At the HSE06 + Boltzmann transport with a constant mean free path level, L12 Ga3Sc (geometry optimized at the r²SCAN level) (remark: not checked against measurements) shows a transverse orbital magnetoresistance ratio averaged over three axes for field times mean free path of 100 T nm of 1.2 %, a transverse orbital magnetoresistance ratio averaged over three axes for field times mean free path of 1000 T nm of 31 %, a longitudinal orbital magnetoresistance Δρ/ρ at Bℓ = 100 T nm, averaged over three axes of 0.93 % and a longitudinal orbital magnetoresistance Δρ/ρ at Bℓ = 1000 T nm, averaged over three axes of 18 %.
According to optB88-vdW//r²SCAN+rVV10, the reaction O-H* + HfI4 → O-HfI3* + HI at a full inhibitor layer of bis(dimethylamino)dimethylsilane (bound by SiMe2(NMe2)2 + H* → SiC4H12N* + C2H7N; 1.7 per nm²) on amorphous HfO2 with 6.7 OH per nm² (1.19 nm² cell) (remark: not checked against measurements; includes a rearrangement of the surface; one patch of a glass that a learned potential made; other bonds change too) has an E(separated products) − E(separated reactants) of -2.21 eV.
At the r²SCAN ΔSCF on r²SCAN+rVV10 geometries level, a Cl atom (in Cl2OV; bonded to V; one of 2 alike) of the adsorbed product of the step O-H* + VOCl3 → O-VOCl2* + HCl on α-cristobalite SiO2(101) with 4.9 single silanols per nm² (coverage 0.61 per nm²) (remark: its lab check passed, but had no case like this; the product may have lower forms) shows a Cl 2p3/2 binding energy (referenced to the vacuum level of the adsorbate-free surface, calibrated to one measured line) of 205.55 eV.
According to ωB97X-D3(BJ), gaseous Ph (name: phenyl radical) has a minimum bond length d_min(C–C) of 1.371 Å, a maximum C-C bond length of 1.397 Å and a bond length between C and H of 1.084 Å.
According to B2GP-PLYP-D3(BJ)//ωB97X-D3(BJ), the gas-phase ion-pair formation e⁻ + GaH3(OMe2) → GaH3⁻ + Me2O⁺ + e⁻ (remark: not checked against measurements) has a thermochemical threshold E_th(0 K) of 10.28 eV.
According to ωB97M-V//ωB97X-D3(BJ), gaseous IrOF3 (name: trifluorooxoiridium) has a cation relaxation energy (E_relaxed − E_neutral geometry) of -0.47 eV.
At the optB88-vdW//rev-vdW-DF2 level, CH2NCH(ads) → CH2N(ads) + CH(ads) on Al-terminated theta-CuAl2(001) (remark: not checked against measurements) shows a reaction energy with each species adsorbed separately of -0.93 eV.
At the r²SCAN-D4/SMD//B3LYP-D4 with no outer waters level, the aqueous conversion of [Zn(C2H2O2S)(H2O)4] (octahedral, singlet, ligand bound by 1 carboxyl O and 1 thiol S) to [Zn(C2H2O2S)(H2O)2] (tetrahedral, singlet, ligand bound by 1 carboxyl O and 1 thiol S) (balanced by liquid water; ligand, in any protonation state: thioglycolate) (remark: not checked against measurements) shows a standard Gibbs free energy change at 25 °C of -5.0 kJ mol⁻¹.
At the r²SCAN ΔSCF on HSE06 geometries level, a Hf atom (bonded to 6 O at 1.99 to 2.23 Å; at the SiO2/Hf0.5Zr0.5O2 interface nearest the channel's lower face) in a stack of Si(001)/SiO2/Hf0.5Zr0.5O2 stack (remark: atoms' shifts narrowly missed their lab check; one small model of the interface; a final state kept from drawing electrons into an empty level; the frozen core made Hf's shifts 21% too large in test molecules) shows a ΔE_B(Hf 4f) referenced to the average line position inside the a-Hf0.5Zr0.5O2 layer of 0.03 eV.
According to RPA@r²SCAN on r²SCAN+rVV10 geometries, the tetragonal polymorph of ZrO2 (P42/nmc) (σ = 0) (remark: the same calculation in r2SCAN+rVV10 missed its lab check) has an E − E_Pca2_1 of 24.3 meV per formula unit.
At the PBE0-D3(BJ)//ωB97X-D3(BJ) level, the gas-phase dissociative electron attachment e⁻ + ZnMe(OiPr) → Zn(OiPr) + CH3⁻ (remark: not checked against measurements) shows a thermochemical threshold E_th(0 K) of 3.18 eV.
At the r2SCAN level, an In atom (neighbours O at 2.10, 2.11, 2.12, 2.14 and 2.18 Å; nearest metal Zn at 2.96 Å; 4.4 Å from the defect) at an O vacancy (charge +1; the missing O was bonded to 1 In and 3 Zn; nearest metals Zn at 1.8 Å, In at 2.0 Å, Zn at 2.5 Å, Zn at 2.8 Å and Zn at 3.7 Å) in amorphous mixed oxide of indium, gallium and zinc in the atomic proportions 5:1:6 (remark: a learned potential made the glass; it may ionize in a larger cell; this form is never the stable one in HSE06) shows a s-like net spin within the atom's PAW radius of 0.002 electrons, a p-orbital spin population in the atom's PAW sphere of 0.000 electrons and a spin-up minus spin-down d occupation in the atom's PAW sphere of 0.000 electrons.
At the HSE06 level, an N vacancy near the interface of Al0.25Ga0.75N strained in-plane to the GaN(0001) lattice (6.2 Å into the GaN from interface 2, the N face, (000-1), of GaN against Al0.25Ga0.75N, at a site bonded to 4 Ga, Fermi level at the VBM of GaN, against N2 molecules) (remark: one site in one model; not checked against measurements) shows a formation energy of the defect with charge q = +3 of 0.18 eV, a formation energy of the defect with charge q = +2 of 0.67 eV, a formation energy of the defect with charge q = +1 of 1.08 eV, a formation energy of the defect with charge q = 0 of 4.18 eV and a formation energy of the defect with charge q = -1 of 7.35 eV.
According to LAK on r²SCAN geometries, an In atom (bonded to 5 O; 3.19 Å from the defect) at interstitial H (charge -1; as H on metal; nearest metals Zn at 1.7 Å, In at 1.8 Å, Ga at 2.9 Å, Zn at 3.0 Å and In at 3.2 Å) in a-InGaZnO4 (remark: such values missed their lab check, which had only other elements; a learned potential made the glass; usually not the lowest form at this charge; includes a lasting rearrangement of the glass) has a ¹¹⁵In nuclear quadrupole coupling constant (C_Q) of -228 MHz.
At the r2SCAN level, orthorhombic Lu7Te (Cmcm, no. 63) (r2SCAN-relaxed structure, a < b < c) (remark: a lower, magnetic state may exist) shows a ρ₀λ product along a (constant mean free path approximation) of 13.1 ×10⁻¹⁶ Ω m², a b-axis ρ₀λ figure of merit in the constant-mean-free-path approximation of 61.6 ×10⁻¹⁶ Ω m², a product of bulk resistivity and electron mean free path for current along c, with constant mean free path of 64.2 ×10⁻¹⁶ Ω m² and a ρ·λ (constant-MFP model, with ρ taken as 3/Tr σ) of 27.7 ×10⁻¹⁶ Ω m².
At the scalar-relativistic Hartree-Fock level, an isolated neutral Sr–Ba atom pair (lowest electronic state found, unrestricted calculation) (remark: unlike r2SCAN's) shows a difference between the numbers of majority- and minority-spin electrons at 0.6 Å of 2, a difference between the numbers of majority- and minority-spin electrons at 1.2 Å of 4, a difference between the numbers of majority- and minority-spin electrons at 1.3 Å of 4, a difference between the numbers of majority- and minority-spin electrons at 1.5 Å of 4, a difference between the numbers of majority- and minority-spin electrons at 1.6 Å of 2 and a difference between the numbers of majority- and minority-spin electrons at 3.25 Å of 0.00.
At the HSE06 + Boltzmann transport with a constant mean free path level, orthorhombic CaLiGe2 (Pnma, no. 62) (r2SCAN-relaxed structure, b < a < c) (remark: not checked against measurements) shows a transverse orbital magnetoresistance ratio averaged over three axes for field times mean free path of 100 T nm of 0.54 %, a transverse orbital magnetoresistance ratio averaged over three axes for field times mean free path of 1000 T nm of 20 %, a longitudinal orbital magnetoresistance Δρ/ρ at Bℓ = 100 T nm, averaged over three axes of 0.19 % and a longitudinal orbital magnetoresistance Δρ/ρ at Bℓ = 1000 T nm, averaged over three axes of 5.3 %.
At the RPBE//rev-vdW-DF2 level, the reaction OH* → H* + O* on Ni/Si-terminated NiSi(010) (axes b < a < c) (remark: not checked against measurements) shows a reaction energy with each species adsorbed separately of -0.38 eV.
At the ωB97M-V//ωB97X-D3(BJ) level, gas-phase fragmentation of the YH2(NH2)⁻ anion to H⁻ and neutral YH(NH2) (remark: not checked against measurements) shows an energy of dissociation at 0 K of 2.85 eV.
According to HSE06 on r²SCAN geometries, an O atom (bonded to 1 Ga and 2 Zn; 2.82 Å from the defect) at an O vacancy (charge +2; the missing O was bonded to 2 Ga and 1 Zn; nearest metals Zn at 1.9 Å, Ga at 2.2 Å, Zn at 2.5 Å, Zn at 2.6 Å and Ga at 2.9 Å) in amorphous mixed oxide of indium, gallium and zinc in the atomic proportions 1:1:2 (remark: such values missed their lab check; a learned potential made the glass; includes a lasting rearrangement of the glass; the sign means little, as η is near 1) has an electric quadrupole coupling constant C_Q of the O-17 nucleus of -5.88 MHz.
At the PBEsol level, a 4-atom indium nucleus on clean TiN(111) (Ti-terminated) (minimum-energy configuration found, non-reacted with the surface) (remark: the same calculation in r2SCAN+rVV10 missed its lab check; includes a change of the slab's own moment; a larger cell may hold a lower, longer shape; the slab's magnetism may be an artefact) shows a cluster binding energy per atom vs. separated adatoms on the surface (positive = bound) of 0.31 eV, a ΔE for detaching one adatom to infinite separation on the surface of 0.43 eV, an energy released per atom on forming the adsorbed cluster from free gas-phase atoms (positive if exothermic) of 3.58 eV and a fragmentation energy into adsorbed clusters of 2 and 2 atoms of 0.64 eV.
At the RPBE on rescaled r²SCAN geometries level, a self-supporting film (orientation (0001), thickness 0.85 nm) of hexagonal Ru (P63/mmc, no. 194) ([1-100] transport, 4 ML slab, 300 K) (remark: not checked against measurements) shows a ballistic conductance per unit width at E − E_F = -0.2 eV of 20.1 G₀/nm, a ballistic conductance per unit width at E − E_F = -0.1 eV of 19.4 G₀/nm, a ballistic conductance per unit width at E − E_F = +0.1 eV of 19.5 G₀/nm and a ballistic conductance per unit width at E − E_F = +0.2 eV of 17.1 G₀/nm.
At the r²SCAN+rVV10 level, a (001)-oriented ferroelectric BaTiO3 film (P4mm) sandwiched between short-circuited nickel-terminated NiAl(001) electrodes (abrupt interfaces, CsCl-type NiAl strained to match a single-domain, TiO2-terminated film of 17 cation planes, numbered from the film face carrying negative bound charge) (remark: not checked against measurements) shows a local cation–anion polar displacement normal to the interface at cation plane 13 of 0.10 Å, a local cation–anion polar displacement normal to the interface at cation plane 14 of 0.07 Å, a local cation–anion polar displacement normal to the interface at cation plane 15 of 0.07 Å, a local cation–anion polar displacement normal to the interface at cation plane 16 of 0.06 Å and a local cation–anion polar displacement normal to the interface at cation plane 17 of 0.04 Å.
According to ωB97X-D3(BJ), gaseous ZrF(OH)⁻ (doublet, anion of: fluoro(hydroxo)zirconium) has a Hirshfeld charge on Zr of -0.30 e, a Hirshfeld charge on F of -0.38 e, a net Hirshfeld charge of the hydroxide ligand of -0.32 e, a Hirshfeld spin population on the Zr atom of 1.00, a Hirshfeld spin population on the F atom of 0.00 and a Hirshfeld fragment spin population ρ_spin of the hydroxo ligand of 0.00.